Simulation summary

* La2TeSeHF (space group Imm2): LDA (remark: doubtful: it includes the strain energy of another functional's geometry) energy of mixing from La2TeSeH2 and La2TeSeF2 in the P-6m2 structure 6.122 meV/atom